Simulation summary

DFT (PBEsol) run on K2TaNbO6 in #123, +2% equibiaxial strain in (001), other strain components zero finished: lowest optical phonon at the zone centre (negative if imaginary) = -269.7 cm⁻¹, mean electronic relative permittivity = 6.150, long-wavelength refractive index (mean over directions) = 2.480; vs lab value: KTa0.5Nb0.5O3 (alloy): refractive index = 2.275 (film, at 488 nm)
DFT (PBEsol) run on ScGaN2 in #123, at the lattice parameters of ScInN2 finished: lowest optical phonon at the zone centre (negative if imaginary) = -168.3 cm⁻¹